Simulation summary

According to r2SCAN+rVV10 with HSE06 band edges, Pnma Co2Si(001) on Pnma Ca2Si(001) (remark: this method failed a lab check: a barrier's change between two metals on one substrate) has an n-type Schottky barrier height of 0.61 eV and a p-type Schottky barrier height of 0.06 eV.
According to DFT (r2SCAN), Ni on CdZnTe2(110) has an interfacial energy per unit area (γ_int) of 1.32 J/m^2.
At the HSE06 with r2SCAN's spin-orbit shift level, SnS on Sb2Te3 shows a theoretical E_g(Sb2Te3) of 0.718 eV and a theoretical E_g(SnS) of 2.126 eV.
According to r2SCAN+rVV10, I4_1/amd TiO2(112) covered by Pm-3m NbIr3(100) has a minimum atom–atom distance between film and substrate of 1.90 angstrom and an interfacial dipole of -0.93 eV.
According to r2SCAN+rVV10 with HSE06 band edges, the Co(10-10)/monolayer MoSSe (S side down) junction (remark: this method failed a lab check: a barrier's change between two contacts, against spectra) has an n-type Schottky barrier height of 0.564 eV and a p-type Schottky barrier height of 1.383 eV.
According to r2SCAN+rVV10 with HSE06 band edges, Pm-3m LaCd(100) on top of P-43m Cu3TaS4(100) (remark: this method failed a lab check: a barrier's change between two metals on one substrate) has an n-type Schottky barrier height of 0.95 eV and a p-type Schottky barrier height of 1.89 eV.
According to r2SCAN+rVV10, monolayer Bi2Se3 on Nb(110) (remark: the sheet didn't stay whole) has a W_ad (unrelaxed) of 4.777 J/m^2, an interfacial spacing of 1.928 angstrom, a work function Φ of the contact of 4.634 eV and a ΔE_vac on adding the sheet of 0.247 eV.
According to r2SCAN+rVV10, F-43m SiGe(110) covered by P2_1/m NbSe3(001) has a minimum atom–atom distance between film and substrate of 2.32 angstrom and an interfacial dipole of 0.25 eV.
According to r2SCAN+rVV10, Pnma LaLuO3(100) covered by Pm-3m LaMg(110) (remark: this method failed a lab check: work of separation) has an ideal work of separation of 1.57 J/m^2.
At the DFT (r2SCAN) level, S impurity at the P site of the TiN(001)/InP(001) heterointerface (1.43×10¹⁴ per cm²) (remark: the Fermi level reaches a band edge; an idealized interface; this method failed its lab check on Si and Ge) shows a change in the conduction-band Schottky barrier with dopant segregation (doped − undoped) of 0.20 eV.
At the r2SCAN+rVV10 level, R-3 CaMgC2O6(10-11) covered by R-3 ZnPdF6(01-12) shows an ideal work of separation of 0.68 J/m^2, a minimum atom–atom distance between film and substrate of 1.96 angstrom and an interfacial dipole of 1.59 eV.
At the DFT (r2SCAN) level, oxygen on an interstitial interface site of a NiSi0.5Ge0.5(010) film on Si0.5Ge0.5(001) (1.62×10¹⁴ per cm²) (remark: another sort of site lies lower; the Fermi level reaches a band edge; an idealized interface; this method failed its lab check) shows a change in the conduction-band Schottky barrier with dopant segregation (doped − undoped) of 0.03 eV.
According to r2SCAN+rVV10, Pmc2_1 AlGaN2(100) [wurtzite (11-20)] covered by I4/mcm Mo2B(101) has a minimum atom–atom distance between film and substrate of 1.45 angstrom and an interfacial dipole of -0.04 eV.
At the r2SCAN+rVV10 level, P2_1/c Ag2SiS3(001) covered by I-42d AgGaTe2(101) shows an ideal work of separation of 0.39 J/m^2, a minimum atom–atom distance between film and substrate of 2.54 angstrom and an interfacial dipole of -0.40 eV.
According to r2SCAN+rVV10, F-43m NbFeSb(110) covered by Pnma MoGe2(101) (remark: this method failed a lab check: work of separation) has an ideal work of separation of 2.92 J/m^2.
At the r2SCAN with hybrid band edges level, the GaN–Al0.7Sm0.3O1.5 interface (remark: a learned potential made the glass; this method failed a lab check: barrier for electrons; 4f levels left out) shows a conduction band offset ΔE_c (positive if lower in GaN) of 2.154 eV.
At the r2SCAN+rVV10 with HSE06 band edges level, P6_3/mmc Cr2AlC(0001) on top of Pna2_1 LiB3O5(100) (remark: this method failed a lab check: a barrier's change between two metals on one substrate) shows an n-type Schottky barrier height of 2.82 eV and a p-type Schottky barrier height of 5.60 eV.
According to r2SCAN+rVV10, Pnma NdScO3(001) covered by P6_3/mmc Hf(10-11) (remark: this method failed a lab check: work of separation) has an ideal work of separation of 2.46 J/m^2.
According to r2SCAN+rVV10 with HSE06 band edges, I4mm Pb2ZrTiO6(110) [perovskite (100)] deposited on Pnma SrZrO3(010) has a valence band offset ΔE_v (positive if lower in SrZrO3) of 1.02 eV.
At the r2SCAN+rVV10 with HSE06 band edges level, P2_1/c Ca3WO6(010) deposited on F-43m SiGe(110) shows a valence band offset ΔE_v (positive if lower in SiGe) of -4.16 eV and a conduction band offset ΔE_c (positive if lower in SiGe) of -0.55 eV.
At the r2SCAN+rVV10 level, Pmc2_1 AlInN2(100) [wurtzite (11-20)] covered by P4_2/nmc HfO2(001) shows an ideal work of separation of 2.48 J/m^2, a minimum atom–atom distance between film and substrate of 1.77 angstrom and an interfacial dipole of 0.32 eV.
At the HSE06 + spin-orbit coupling level, In0.25Al0.3125Ga0.4375As0.6875Sb0.3125/Al0.375Ga0.625As0.5625Sb0.4375 on InAs0.3125P0.6875(001) shows a conduction band offset ΔE_c (positive if lower in In0.25Al0.3125Ga0.4375As0.6875Sb0.3125) of 0.209 eV, a valence band offset ΔE_v (positive if lower in Al0.375Ga0.625As0.5625Sb0.4375) of -0.027 eV, a theoretical E_g(In0.25Al0.3125Ga0.4375As0.6875Sb0.3125) of 0.910 eV and a theoretical E_g(Al0.375Ga0.625As0.5625Sb0.4375) of 1.092 eV.
At the DFT (r2SCAN) level, Co3Mo on a HfO2 substrate (remark: a learned potential made the glass; this method failed a lab check: effective work function on HfO₂) shows a Φ_m,eff of 4.182 eV.
According to a dielectric-dependent hybrid + spin-orbit coupling, the K0.5Na0.5NbO3/LaGaO3 interface on a (001) GdScO3 substrate has a valence band offset ΔE_v (positive if lower in LaGaO3) of 0.106 eV, a theoretical E_g(K0.5Na0.5NbO3) of 3.017 eV and a theoretical E_g(LaGaO3) of 5.561 eV.